DFT results

[LAK + Boltzmann transport with a constant relaxation time] hexagonal Cu₃P, r2SCAN structure (remark: the same calculation in r2SCAN missed its lab check on Hall coefficients for a constant mean free path; a component's sign depends on the scattering that is assumed): ordinary RH (B ∥ a, B → 0, 295 K) = -15.2 ×10⁻¹⁰ m³/C, ordinary weak-field Hall coefficient at 295 K with the field along the c axis (negative for electron-like carriers) = 57.4 ×10⁻¹⁰ m³/C, orientation-averaged normal Hall coefficient at 295 K (low field, negative for n-type conduction) = 9.01 ×10⁻¹⁰ m³/C
[PBEsol + Boltzmann transport with a constant mean free path] orthorhombic CaAuSn [Imm2], r2SCAN structure, axes a < b < c (remark: the same calculation in r2SCAN missed its lab check; a component's sign depends on the scattering that is assumed; so anisotropic that a polycrystal's value can lie far from the mean): ordinary RH (B ∥ a, B → 0, 295 K) = -4.85 ×10⁻¹⁰ m³/C, 295 K ordinary Hall coeff. (low field, B along b, − for electrons, + for holes) = 14.3 ×10⁻¹⁰ m³/C, ordinary weak-field Hall coefficient at 295 K with the field along the c axis (negative for electron-like carriers) = -6.63 ×10⁻¹⁰ m³/C, orientation-averaged normal Hall coefficient at 295 K (low field, negative for n-type conduction) = 0.958 ×10⁻¹⁰ m³/C
[LAK + Boltzmann transport with a constant mean free path] orthorhombic NiSb₂ [Pnnm], r2SCAN structure, axes c < a < b (remark: the same calculation in r2SCAN missed its lab check; the mean Hall coefficient's sign depends on the scattering that is assumed): ordinary RH (B ∥ a, B → 0, 295 K) = -1.30 ×10⁻¹⁰ m³/C, 295 K ordinary Hall coeff. (low field, B along b, − for electrons, + for holes) = 1.82 ×10⁻¹⁰ m³/C, ordinary weak-field Hall coefficient at 295 K with the field along the c axis (negative for electron-like carriers) = -3.64 ×10⁻¹⁰ m³/C, orientation-averaged normal Hall coefficient at 295 K (low field, negative for n-type conduction) = -1.04 ×10⁻¹⁰ m³/C
[PBEsol + Boltzmann transport with a constant relaxation time] orthorhombic YVB₄ [Pbam], r2SCAN structure, axes c < a < b (remark: the same calculation in r2SCAN missed its lab check on Hall coefficients for a constant mean free path; so anisotropic that a polycrystal's value can lie far from the mean): ordinary RH (B ∥ a, B → 0, 295 K) = -31.6 ×10⁻¹⁰ m³/C, 295 K ordinary Hall coeff. (low field, B along b, − for electrons, + for holes) = -24.1 ×10⁻¹⁰ m³/C, ordinary weak-field Hall coefficient at 295 K with the field along the c axis (negative for electron-like carriers) = 16.6 ×10⁻¹⁰ m³/C, orientation-averaged normal Hall coefficient at 295 K (low field, negative for n-type conduction) = -13.0 ×10⁻¹⁰ m³/C
[r2SCAN + SOC + Boltzmann transport with a constant mean free path] monoclinic Ca₅Au₄ [P2₁/c], r2SCAN structure, axes c < a < b (remark: the same calculation in r2SCAN missed its lab check): orientation-averaged normal Hall coefficient at 295 K (low field, negative for n-type conduction) = 0.879 ×10⁻¹⁰ m³/C
[r2SCAN + SOC + Boltzmann transport with a constant relaxation time] hexagonal LaMg₄Cu [P6̄2m], r2SCAN structure (remark: the same calculation in r2SCAN missed its lab check on Hall coefficients for a constant mean free path; so anisotropic that a polycrystal's value can lie far from the mean): ordinary RH (B ∥ a, B → 0, 295 K) = 2.67 ×10⁻¹⁰ m³/C, ordinary weak-field Hall coefficient at 295 K with the field along the c axis (negative for electron-like carriers) = 12.6 ×10⁻¹⁰ m³/C, orientation-averaged normal Hall coefficient at 295 K (low field, negative for n-type conduction) = 5.99 ×10⁻¹⁰ m³/C
[LAK + Boltzmann transport with a constant relaxation time] tetragonal Mg₂Rh [I4/mmm], r2SCAN structure (remark: the same calculation in r2SCAN missed its lab check on Hall coefficients for a constant mean free path): ordinary RH (B ∥ a, B → 0, 295 K) = 0.054 ×10⁻¹⁰ m³/C, ordinary weak-field Hall coefficient at 295 K with the field along the c axis (negative for electron-like carriers) = 1.83 ×10⁻¹⁰ m³/C, orientation-averaged normal Hall coefficient at 295 K (low field, negative for n-type conduction) = 0.647 ×10⁻¹⁰ m³/C
[r2SCAN + Boltzmann transport with a constant relaxation time] tetragonal Nb₃Ga₂ [P4/mbm], r2SCAN structure (remark: this method missed its lab check on Hall coefficients for a constant mean free path; so anisotropic that a polycrystal's value can lie far from the mean): ordinary RH (B ∥ a, B → 0, 295 K) = 4.03 ×10⁻¹⁰ m³/C, ordinary weak-field Hall coefficient at 295 K with the field along the c axis (negative for electron-like carriers) = -1.33 ×10⁻¹⁰ m³/C, orientation-averaged normal Hall coefficient at 295 K (low field, negative for n-type conduction) = 2.25 ×10⁻¹⁰ m³/C
[r2SCAN + SOC + Boltzmann transport with a constant mean free path] orthorhombic ZrSn₂ [Fddd], r2SCAN structure, axes a < b < c (remark: the same calculation in r2SCAN missed its lab check; the mean Hall coefficient's sign depends on the scattering that is assumed): ordinary RH (B ∥ a, B → 0, 295 K) = 2.77 ×10⁻¹⁰ m³/C, 295 K ordinary Hall coeff. (low field, B along b, − for electrons, + for holes) = 2.10 ×10⁻¹⁰ m³/C, ordinary weak-field Hall coefficient at 295 K with the field along the c axis (negative for electron-like carriers) = 0.791 ×10⁻¹⁰ m³/C, orientation-averaged normal Hall coefficient at 295 K (low field, negative for n-type conduction) = 1.89 ×10⁻¹⁰ m³/C
[r2SCAN + SOC + Boltzmann transport with a constant mean free path] orthorhombic RuAl₆ [Cmcm], r2SCAN structure, axes b < a < c (remark: the same calculation in r2SCAN missed its lab check; a component's sign depends on the scattering that is assumed; so anisotropic that a polycrystal's value can lie far from the mean): ordinary RH (B ∥ a, B → 0, 295 K) = -1.17 ×10⁻¹⁰ m³/C, 295 K ordinary Hall coeff. (low field, B along b, − for electrons, + for holes) = -2.94 ×10⁻¹⁰ m³/C, ordinary weak-field Hall coefficient at 295 K with the field along the c axis (negative for electron-like carriers) = 12.1 ×10⁻¹⁰ m³/C, orientation-averaged normal Hall coefficient at 295 K (low field, negative for n-type conduction) = 2.66 ×10⁻¹⁰ m³/C
[PBEsol + Boltzmann transport with a constant relaxation time] orthorhombic YOsB₂ [Pnma], r2SCAN structure, axes b < a < c (remark: the same calculation in r2SCAN missed its lab check on Hall coefficients for a constant mean free path; a component's sign depends on the scattering that is assumed): ordinary RH (B ∥ a, B → 0, 295 K) = -11.6 ×10⁻¹⁰ m³/C, 295 K ordinary Hall coeff. (low field, B along b, − for electrons, + for holes) = -6.28 ×10⁻¹⁰ m³/C, ordinary weak-field Hall coefficient at 295 K with the field along the c axis (negative for electron-like carriers) = -5.85 ×10⁻¹⁰ m³/C, orientation-averaged normal Hall coefficient at 295 K (low field, negative for n-type conduction) = -7.89 ×10⁻¹⁰ m³/C
[r2SCAN + Boltzmann transport with a constant mean free path] La3Ni4Si4 [Immm], r2SCAN structure, axes a < b < c (remark: this method missed its lab check; a component's sign depends on the scattering that is assumed): ordinary RH (B ∥ a, B → 0, 295 K) = 1.16 ×10⁻¹⁰ m³/C, 295 K ordinary Hall coeff. (low field, B along b, − for electrons, + for holes) = 3.19 ×10⁻¹⁰ m³/C, ordinary weak-field Hall coefficient at 295 K with the field along the c axis (negative for electron-like carriers) = 0.179 ×10⁻¹⁰ m³/C, orientation-averaged normal Hall coefficient at 295 K (low field, negative for n-type conduction) = 1.51 ×10⁻¹⁰ m³/C
[PBEsol + Boltzmann transport with a constant relaxation time] YPdSi [Pmmn], r2SCAN structure, axes a < c < b (remark: the same calculation in r2SCAN missed its lab check on Hall coefficients for a constant mean free path; a component's sign depends on the scattering that is assumed; so anisotropic that a polycrystal's value can lie far from the mean): ordinary RH (B ∥ a, B → 0, 295 K) = 3.55 ×10⁻¹⁰ m³/C, 295 K ordinary Hall coeff. (low field, B along b, − for electrons, + for holes) = 14.4 ×10⁻¹⁰ m³/C, ordinary weak-field Hall coefficient at 295 K with the field along the c axis (negative for electron-like carriers) = 3.75 ×10⁻¹⁰ m³/C, orientation-averaged normal Hall coefficient at 295 K (low field, negative for n-type conduction) = 7.22 ×10⁻¹⁰ m³/C
[PBEsol + Boltzmann transport with a constant mean free path] trigonal PtBi₂ [P31m], r2SCAN structure (remark: the same calculation in r2SCAN missed its lab check; without dispersion, so weakly bound layers or chains may lie too far apart): ordinary RH (B ∥ a, B → 0, 295 K) = 7.39 ×10⁻¹⁰ m³/C, ordinary weak-field Hall coefficient at 295 K with the field along the c axis (negative for electron-like carriers) = 7.10 ×10⁻¹⁰ m³/C, orientation-averaged normal Hall coefficient at 295 K (low field, negative for n-type conduction) = 7.29 ×10⁻¹⁰ m³/C
[r2SCAN + SOC + Boltzmann transport with a constant relaxation time] hexagonal LaRh₃ [P6₃/mmc], r2SCAN structure (remark: the same calculation in r2SCAN missed its lab check on Hall coefficients for a constant mean free path): ordinary RH (B ∥ a, B → 0, 295 K) = -2.48 ×10⁻¹⁰ m³/C, ordinary weak-field Hall coefficient at 295 K with the field along the c axis (negative for electron-like carriers) = 1.82 ×10⁻¹⁰ m³/C, orientation-averaged normal Hall coefficient at 295 K (low field, negative for n-type conduction) = -1.05 ×10⁻¹⁰ m³/C
[PBEsol + Boltzmann transport with a constant mean free path] tetragonal La₂H₅ [I4₁/amd], r2SCAN structure (remark: the same calculation in r2SCAN missed its lab check; the mean Hall coefficient's sign depends on the scattering that is assumed): ordinary RH (B ∥ a, B → 0, 295 K) = -3.85 ×10⁻¹⁰ m³/C, ordinary weak-field Hall coefficient at 295 K with the field along the c axis (negative for electron-like carriers) = 2.20 ×10⁻¹⁰ m³/C, orientation-averaged normal Hall coefficient at 295 K (low field, negative for n-type conduction) = -1.83 ×10⁻¹⁰ m³/C
[r2SCAN + Boltzmann transport with a constant mean free path] Heusler Ni2HfAl [Fm-3m], r2SCAN structure (remark: this method missed its lab check; the mean Hall coefficient's sign depends on the scattering that is assumed; the bands' parts of the mean Hall coefficient nearly cancel, so unequal scattering could change even its sign): ordinary RH (295 K, B → 0) = 0.102 ×10⁻¹⁰ m³/C
[r2SCAN + SOC + Boltzmann transport with a constant relaxation time] tetragonal LaPt₂B₂C [I4/mmm], r2SCAN structure (remark: the same calculation in r2SCAN missed its lab check on Hall coefficients for a constant mean free path): ordinary RH (B ∥ a, B → 0, 295 K) = 0.188 ×10⁻¹⁰ m³/C, ordinary weak-field Hall coefficient at 295 K with the field along the c axis (negative for electron-like carriers) = -1.56 ×10⁻¹⁰ m³/C, orientation-averaged normal Hall coefficient at 295 K (low field, negative for n-type conduction) = -0.395 ×10⁻¹⁰ m³/C
[HSE06 + Boltzmann transport with a constant mean free path] orthorhombic YWC₂ [Pnma], r2SCAN structure, axes b < a < c (remark: the same calculation in r2SCAN missed its lab check; the mean Hall coefficient's sign depends on the scattering that is assumed; so anisotropic that a polycrystal's value can lie far from the mean): ordinary RH (B ∥ a, B → 0, 295 K) = 0.404 ×10⁻¹⁰ m³/C, 295 K ordinary Hall coeff. (low field, B along b, − for electrons, + for holes) = -12.1 ×10⁻¹⁰ m³/C, ordinary weak-field Hall coefficient at 295 K with the field along the c axis (negative for electron-like carriers) = 6.64 ×10⁻¹⁰ m³/C, orientation-averaged normal Hall coefficient at 295 K (low field, negative for n-type conduction) = -1.69 ×10⁻¹⁰ m³/C
[LAK + Boltzmann transport with a constant mean free path] YAg2In [Fm-3m], r2SCAN structure (remark: the same calculation in r2SCAN missed its lab check; the mean Hall coefficient's sign depends on the scattering that is assumed): ordinary RH (295 K, B → 0) = 0.063 ×10⁻¹⁰ m³/C
[r2SCAN + SOC + Boltzmann transport with a constant relaxation time] WAlB [Cmcm], r2SCAN structure, axes c < a < b (remark: the same calculation in r2SCAN missed its lab check on Hall coefficients for a constant mean free path; a component's sign depends on the scattering that is assumed; so anisotropic that a polycrystal's value can lie far from the mean): ordinary RH (B ∥ a, B → 0, 295 K) = -9.34 ×10⁻¹⁰ m³/C, 295 K ordinary Hall coeff. (low field, B along b, − for electrons, + for holes) = -0.970 ×10⁻¹⁰ m³/C, ordinary weak-field Hall coefficient at 295 K with the field along the c axis (negative for electron-like carriers) = -6.40 ×10⁻¹⁰ m³/C, orientation-averaged normal Hall coefficient at 295 K (low field, negative for n-type conduction) = -5.57 ×10⁻¹⁰ m³/C
[LAK + Boltzmann transport with a constant relaxation time] CuCo2S4 [Fd-3m], r2SCAN structure (remark: the same calculation in r2SCAN missed its lab check on Hall coefficients for a constant mean free path): ordinary RH (295 K, B → 0) = 6.19 ×10⁻¹⁰ m³/C
[r2SCAN + Boltzmann transport with a constant mean free path] LaPtGa [Pnma], r2SCAN structure, axes b < a < c (remark: this method missed its lab check; the mean Hall coefficient's sign depends on the scattering that is assumed; the bands' parts of the mean Hall coefficient nearly cancel, so unequal scattering could change even its sign): ordinary RH (B ∥ a, B → 0, 295 K) = -0.844 ×10⁻¹⁰ m³/C, 295 K ordinary Hall coeff. (low field, B along b, − for electrons, + for holes) = -2.58 ×10⁻¹⁰ m³/C, ordinary weak-field Hall coefficient at 295 K with the field along the c axis (negative for electron-like carriers) = -1.65 ×10⁻¹⁰ m³/C, orientation-averaged normal Hall coefficient at 295 K (low field, negative for n-type conduction) = -1.69 ×10⁻¹⁰ m³/C
[LAK + Boltzmann transport with a constant relaxation time] rhombohedral NbBe₃ [R3̄m], r2SCAN structure (remark: the same calculation in r2SCAN missed its lab check on Hall coefficients for a constant mean free path): ordinary RH (B ∥ a, B → 0, 295 K) = 1.88 ×10⁻¹⁰ m³/C, ordinary weak-field Hall coefficient at 295 K with the field along the c axis (negative for electron-like carriers) = -3.97 ×10⁻¹⁰ m³/C, orientation-averaged normal Hall coefficient at 295 K (low field, negative for n-type conduction) = -0.073 ×10⁻¹⁰ m³/C
[r2SCAN + Boltzmann transport with a constant relaxation time] Heusler LuPd₂In, r2SCAN structure (remark: this method missed its lab check on Hall coefficients for a constant mean free path; the mean Hall coefficient's sign depends on the scattering that is assumed): ordinary RH (295 K, B → 0) = 0.032 ×10⁻¹⁰ m³/C
[LAK + Boltzmann transport with a constant mean free path] filled skutterudite LaFe₄P₁₂, r2SCAN structure (remark: the same calculation in r2SCAN missed its lab check): ordinary RH (295 K, B → 0) = 8.72 ×10⁻¹⁰ m³/C
[HSE06 + Boltzmann transport with a constant relaxation time] cubic Pt₂ZrIn [Fm3̄m], r2SCAN structure (remark: the same calculation in r2SCAN missed its lab check on Hall coefficients for a constant mean free path; the lattice has imaginary phonons at 295 K in one or more functionals): ordinary RH (295 K, B → 0) = 0.269 ×10⁻¹⁰ m³/C
[r2SCAN + Boltzmann transport with a constant relaxation time] AlB2-type YSi₂, r2SCAN structure (remark: this method missed its lab check on Hall coefficients for a constant mean free path; the lattice has imaginary phonons at 295 K in one or more functionals; the mean Hall coefficient's sign depends on the scattering that is assumed): ordinary RH (B ∥ a, B → 0, 295 K) = -0.769 ×10⁻¹⁰ m³/C, ordinary weak-field Hall coefficient at 295 K with the field along the c axis (negative for electron-like carriers) = 0.462 ×10⁻¹⁰ m³/C, orientation-averaged normal Hall coefficient at 295 K (low field, negative for n-type conduction) = -0.359 ×10⁻¹⁰ m³/C
[LAK + Boltzmann transport with a constant relaxation time] orthorhombic Sc₃P [Pnma], r2SCAN structure, axes c < a < b (remark: the same calculation in r2SCAN missed its lab check on Hall coefficients for a constant mean free path; the mean Hall coefficient's sign depends on the scattering that is assumed): ordinary RH (B ∥ a, B → 0, 295 K) = 10.3 ×10⁻¹⁰ m³/C, 295 K ordinary Hall coeff. (low field, B along b, − for electrons, + for holes) = -7.36 ×10⁻¹⁰ m³/C, ordinary weak-field Hall coefficient at 295 K with the field along the c axis (negative for electron-like carriers) = 34.7 ×10⁻¹⁰ m³/C, orientation-averaged normal Hall coefficient at 295 K (low field, negative for n-type conduction) = 12.6 ×10⁻¹⁰ m³/C
[PBEsol + Boltzmann transport with a constant mean free path] C15 CuBe₂, r2SCAN structure (remark: the same calculation in r2SCAN missed its lab check; the mean Hall coefficient's sign depends on the scattering that is assumed): ordinary RH (295 K, B → 0) = 0.449 ×10⁻¹⁰ m³/C
[r2SCAN + SOC + Boltzmann transport with a constant relaxation time] Sc2Ni2In [P4/mbm], r2SCAN structure (remark: the same calculation in r2SCAN missed its lab check on Hall coefficients for a constant mean free path; so anisotropic that a polycrystal's value can lie far from the mean): ordinary RH (B ∥ a, B → 0, 295 K) = 0.144 ×10⁻¹⁰ m³/C, ordinary weak-field Hall coefficient at 295 K with the field along the c axis (negative for electron-like carriers) = -15.1 ×10⁻¹⁰ m³/C, orientation-averaged normal Hall coefficient at 295 K (low field, negative for n-type conduction) = -4.93 ×10⁻¹⁰ m³/C
[PBEsol + Boltzmann transport with a constant mean free path] orthorhombic La₂Ni₂In [Pbam], r2SCAN structure, axes c < a < b (remark: the same calculation in r2SCAN missed its lab check; so anisotropic that a polycrystal's value can lie far from the mean): ordinary RH (B ∥ a, B → 0, 295 K) = 0.594 ×10⁻¹⁰ m³/C, 295 K ordinary Hall coeff. (low field, B along b, − for electrons, + for holes) = -0.871 ×10⁻¹⁰ m³/C, ordinary weak-field Hall coefficient at 295 K with the field along the c axis (negative for electron-like carriers) = -10.7 ×10⁻¹⁰ m³/C, orientation-averaged normal Hall coefficient at 295 K (low field, negative for n-type conduction) = -3.66 ×10⁻¹⁰ m³/C